formula, space group, case, functional, remark, result
(110) Bi₂La surface, "Cmce, No. 64", 4.6 Å thin film, r²SCAN, doubtful, D(E) averaged from about 0.2 eV below to about 0.2 eV above EF 0.191 states/eV per atom
ZrTaCN, R3m, -, MS2, -, D(E) averaged from about 0.2 eV below to about 0.2 eV above EF 0.299 states/eV per atom; ⟨vF⟩ 7.512 10⁵ m/s
(0001) Ti₃N₂ surface, "R3̄c, No. 167", 9.5 Å thin film, r²SCAN, -, D(E) averaged from about 0.2 eV below to about 0.2 eV above EF 0.728 states/eV per atom
(101̄0) TiO surface, "P6̄2m, No. 189", 7.3 Å thin film, PBE, -, D(E) averaged from about 0.2 eV below to about 0.2 eV above EF 0.744 states/eV per atom
(001) ordered W₀.₆Mo₀.₄ surface, "C2/m, No. 12", 14.9 Å thin film, PBEsol, -, D(E) averaged from about 0.2 eV below to about 0.2 eV above EF 0.671 states/eV per atom
TiSSe, "P3m1, No. 156", -, PBE+D3(BJ), -, D(E) averaged from about 0.2 eV below to about 0.2 eV above EF 0.251 states/eV per atom; ⟨vF⟩ 3.677 10⁵ m/s
2H-NbS₂, -, "2D slab, 1L", PBE+D3(BJ), -, D(E) averaged from about 0.2 eV below to about 0.2 eV above EF 0.860 states/eV per atom
MnS2, Pa-3, "(001) surface, 10.9 Å film", WC, -, D(E) averaged from about 0.2 eV below to about 0.2 eV above EF 0.717 states/eV per atom; degree of spin polarisation around EF -62.70 %; largest single-site spin moment (m_max) 3.008 μ_B
(001) VSi₂ surface, "Fddd, No. 70", 8.3 Å thin film, PBEsol, -, D(E) averaged from about 0.2 eV below to about 0.2 eV above EF 0.849 states/eV per atom
(100) Fe₂BaPAs surface, "I4mm, No. 107", 5.8 Å thin film, PBEsol, doubtful, D(E) averaged from about 0.2 eV below to about 0.2 eV above EF 1.313 states/eV per atom
VZrHfN₃, "P3m1, No. 156", -, PBE, doubtful, D(E) averaged from about 0.2 eV below to about 0.2 eV above EF 0.516 states/eV per atom; Voigt–Reuss–Hill shear modulus 150.8 GPa; aggregate Young's modulus Y (VRH) 378.4 GPa; elastic modulus C11 439.0 GPa; elastic modulus C12 143.1 GPa; elastic modulus C13 183.3 GPa
(0001) alpha-Sc surface, -, 15.3 Å thin film, LDA, -, D(E) averaged from about 0.2 eV below to about 0.2 eV above EF 2.310 states/eV per atom